First-principles data

According to DFT (PBEsol), a neutral C-on-Ni antisite in Ca2NiAgC (P4/mmm) (30-atom cell) has a N(E) within ~0.4 eV of EF of 0.432 states/eV per atom.

At the DFT (r2SCAN) level, Sn substituting for As in Ca2ZnNAs (P4/mmm) (1 in 6) shows a N(E) within ~0.4 eV of EF of 0.121 states/eV per atom.

According to DFT (r2SCAN), the (110) cubic Cr-Ir-Al compound CrIrAl2 surface (Fm-3m) (4.2 Å thick layer) has a surface energy of 1.86 J m⁻².

According to HISS, a Si atom occupying a Ga lattice site (Si_Ga) (site 1 of 3) in tetragonal strontium copper gallium germanide (Sr2Cu3Ga4Ge) (P-4m2) (dopant: Si, 25%) has a N(E) within ~0.4 eV of EF of 0.249 states/eV per atom.

At the hybrid DFT (HSE06) level, a neutral Mg vacancy (V_Mg) in cubic lithium magnesium silicide (Li2MgSi) (F-43m) (supercell size: 64 atoms) shows a largest local magnetic moment (spin contribution) of 0.052 μB.

At the MACE-MPA-0 (machine-learned potential) level, the (11-20) surface of Ge2HfTiO6 (R3m) (11.2 Å film) shows a surface energy of 0.61 J m⁻².

According to TM, orthorhombic Ti-Al-Co-Cu compound TiAlCoCu2 (Cmcm) (remark: doubtful: it includes the strain energy of another functional's geometry) has a mixing energy relative to Ti2CoCu2 and Al2CoCu2 in the I4/mmm structure of -110.4 meV/atom.

According to DFT (PBEsol), a Ge atom occupying a Si lattice site (Ge_Si) (site 2 of 3) in orthorhombic lanthanum platinum nickel silicide (La2Pt3NiSi4) (C222) (1 out of 12) has an energy of substitution of 0.47 eV.

At the r2SCAN+rVV10 level, Ag5ZnSb (P4/mmm) shows a N(E) within ~0.4 eV of EF of 0.332 states/eV per atom.

According to EV93, La2MnNiO6 (P21/c) has a largest local magnetic moment (spin contribution) of 2.888 μB. In the lab, La2MnNiO6 (double perovskite) shows an ordered moment of 3 μB (ceramic, for Mn, neutron diffraction).

At the DFT (PBEsol) level, TiNb2Si3Ge3 (C2) shows a bulk modulus B of 163 GPa.

At the DFT (r2SCAN) level, IrPt3Si4 (Pm) shows a N(E) within ~0.4 eV of EF of 0.213 states/eV per atom.

According to DFT (r2SCAN), the (0001) surface of ZrCu3 (P63/mmc) (8.4 Å film) has a N(E) within ~0.2 eV of EF of 0.751 states/eV per atom.

According to DFT (r2SCAN), the (110) tetragonal Ti-Co-Zn compound Ti4CoZn3 surface (P4/mmm) (6.4 Å thick layer) (remark: doubtful) has a surface energy of 1.77 J m⁻².

According to DFT (PBEsol), monoclinic In9Al3P2Sb10 (Cm) has a formation energy per atom of -0.09 eV/atom.

According to HISS, Zr6NO2 (Pnnm) has a N(E) within ~0.4 eV of EF of 0.344 states/eV per atom.

According to hybrid DFT (HSE06), orthorhombic La-Ir-Cu compound La2Ir2Cu (Immm) (remark: doubtful: it includes the strain energy of another functional's geometry) has a formation energy per atom of -0.62 eV/atom.

According to rVV10, a freestanding sheet of monoclinic titanium dibromide (C2/m) (3-layer slab) has an ionization potential of 4.48 eV.

According to hybrid DFT (HSE06), a Mn atom occupying a Ge lattice site (Mn_Ge) (site 2 of 3) in wollastonite-type calcium metagermanate (1 out of 6) has a length of lattice vector a of 7.302 Å, a unit cell dimension b of 7.615 Å, a c-axis lattice parameter of 8.129 Å, an average nearest-neighbor distance at the 4-coordinate dopant site of 1.759 Å and a relative variation of the volume per atom of 0.159 %.

According to DFT (PBEsol), the (110) surface of BiAsSe (Pnma) (8.7 Å film) has a CBM depth below vacuum of 3.97 eV.

According to vdW-DF-cx, cubic Ta-Sn compound Ta3Sn (Pm-3n) (remark: doubtful: it includes the strain energy of another functional's geometry) has a formation energy per atom of -0.03 eV/atom.

At the DFT (r2SCAN) level, the (100) orthorhombic Co-Ni-Al compound CoNi3Al3 surface (Imm2) (4.0 Å thick layer) shows a net spin moment of 0.37 μ_B/atom.

According to AM05, orthorhombic lead dioxide (Pnma) (remark: doubtful: the average over energy may be far from the value at the Fermi level itself, and can even change the other way) has a N(E) within ~0.4 eV of EF of 0.526 states/eV per atom.

At the DFT (r2SCAN) level, the (001) β-platinum dioxide surface (Pnnm) (4.7 Å thick layer) shows a work function φ of 5.58 eV.